{"formula": "gaseous GeH2⁻", "case": "doublet, anion of: germylene", "xc": "ωB97X-D3(BJ)", "vibrational zero-point energy [eV]": 0.277}
{"formula": "gaseous LaMe3⁻", "case": "doublet, anion of: trimethyllanthanum", "xc": "ωB97X-D3(BJ)", "vibrational zero-point energy [eV]": 2.639}